Calculated properties

Formula  Case  Method  Remark  ¹⁷O quadrupolar coupling constant C_Q [MHz]
a-InGaZnO4 at a low density of 4.75 g/cm³  O atom (bonded to 1 In and 2 Ga; 2.89 Å from the defect) at interstitial H (charge -1; as H on metal; nearest metals Ga at 1.6 Å, Ga at 2.0 Å, Ga at 2.8 Å, Zn at 3.3 Å and In at 3.4 Å)  HSE06 on r²SCAN geometries  such values missed their lab check; a learned potential made the glass; usually not the lowest form at this charge  5.01